Calculated properties

Formula; System; Functional; Reduction limit against Mg [V]; Capacity for Mg of the first step of reduction [mAh/g]; Oxidation limit against Mg [V]; Capacity for Mg of the first step of oxidation [mAh/g]; Width of the voltage window against Mg [V]
double perovskite Ba2MgMoO6; metal: Mg, start: crystal; PBE; 0.87; 328; 2.59; 109; 1.71